Simulation summary

Crystal; Space group; System; Theory; Calculated band gap [eV]
orthorhombic In2 Sn5 (100); Immm; 6.7-Å-thick slab; HSE06; 0.0
Y3AgZn2; P4/mmm; (110) surface, 5.0 Å film; WC; 0.0
rhombohedral Cr1 Rb1 Se2 (11-20); R3m; 3.8-Å-thick slab; r2SCAN; 0.0
tetragonal Al3 Co1; P42/mnm; -; LDA; 0.0
rhombohedral Mg3 Rh4 V1 (10-10); R-3m; 6.2-Å-thick slab; r2SCAN; 0.0
tetragonal Cr1 Nd1 O4 (110); I41/amd; 5.1-Å-thick slab; SOGGA; 0.0
trigonal Mo1 Ta5 (10-10); P-3m1; 12.0-Å-thick slab; HSE06; 0.0
tetragonal Ga1 Nb1 O4 (110); I41md; 4.6-Å-thick slab; HSE06; 5.1